Compound	Space group	System	Method	Remark	Surface formation energy [J m⁻²]
orthorhombic CaTiO3	Pnma	(100) surface, 10.9 Å film	SevenNet-l3i5 (machine-learned potential)	-	0.87
orthorhombic nickel monosilicide(010) slab	Pmmn, #59	film thickness 11.4 Å	GGA-PBE	-	1.61
orthorhombic Cu-Sn compound CuSn<sub>4</sub>(110) slab	Ccce, #68	film thickness 8.3 Å	GGA-PBE	doubtful: it includes the strain energy of another functional's geometry	0.39
trigonal barium strontium mercury arsenide (BaSrHgAs<sub>2</sub>)	P3m1, #156	(11-20) facet, film thickness 6.9 Å	SevenNet-l3i5 (machine-learned potential)	-	0.26
CoPtNiAl3	Amm2	(010) surface, 6.2 Å film	SevenNet-l3i5 (machine-learned potential)	-	1.28
trigonal Ni-Au-In-Bi compound Ni<sub>2</sub>AuInBi(11-20) slab	P3m1, #156	film thickness 8.7 Å	SevenNet-0 (machine-learned potential)	-	0.76
tetragonal cerium iridium phosphide (CeIr<sub>2</sub>P<sub>2</sub>)	P4/nmm, #129	(100) facet, film thickness 4.1 Å	PET-OMat-S (machine-learned potential)	-	1.12
monoclinic Ni-Al compound NiAl<sub>2</sub>(010) slab	P2<sub>1</sub>/m, #11	film thickness 4.2 Å	EAM (force field)	-	1.51
PdSe	P63/mmc	(10-10) surface, 9.9 Å film	MACE-MPA-0 (machine-learned potential)	-	0.36
eta-Sn<sub>4</sub>Au(001) slab	Ccce, #68	film thickness 9.8 Å	vdW-DF	-	0.45
hexagonal zirconium tungsten carbide (ZrWC<sub>2</sub>)	P-6m2, #187	(11-20) facet, film thickness 4.6 Å	PET-OMAD-S (machine-learned potential)	-	2.68
B1 potassium fluoride(001) slab	-	film thickness 5.3 Å	GGA-PBE	doubtful: it includes the strain energy of another functional's geometry	0.15